Computed values

HSE06 on r2SCAN geometries run on amorphous InGaZnO4 (cooled at 3 K/ps), Ga atom (bonded to 4 O; 3.22 Å from the defect) at interstitial H (charge -1; as a hydroxyl; nearest metals Zn at 2.5 Å, Zn at 2.6 Å, Ga at 2.7 Å, Zn at 2.8 Å and Ga at 3.2 Å) (remark: such values missed their lab check; a learned potential made the glass; metals trap two of the electrons, and in HSE06 such forms are almost never as stable as charge +1; includes a lasting rearrangement of the glass; the sign means little, as η is near 1) finished: ⁷¹Ga NMR quadrupolar coupling parameter C_Q = 8.6 MHz
optB88-vdW//rev-vdW-DF2 run on Al(N(CH3)2)2(CH3) adsorbed on Al-terminated Al3Ti(110) (remark: the same calculation in rev-vdW-DF2 missed its lab check on binding energies) finished: adsorption Gibbs free energy ΔG_ads(T, p) at T = 200 °C and p = 10 Pa, harmonic approximation = -0.99 eV, adsorption Gibbs free energy ΔG_ads(T, p) at T = 300 °C and p = 10 Pa, harmonic approximation = -0.66 eV, adsorption Gibbs free energy ΔG_ads(T, p) at T = 400 °C and p = 10 Pa, harmonic approximation = -0.33 eV